When [Fe(C6H5N3)2(H2O)4]³⁺ dissolved in water (octahedral, sextet, ligand bound by 2 ring N, protonated at ring N ×2; ligand, in any protonation state: benzotriazole) is calculated with B3LYP-D4/C-PCM with 12 explicit outer waters, the mean length of the bonds between Fe and the ligand's endocyclic N is 2.130 Å, the average Fe–O distance to the coordinated water molecules is 2.032 Å, the number of hydrogen bonds donated to outer-sphere water molecules is 10 and the number of hydrogen bonds accepted from outer-sphere water molecules is 3.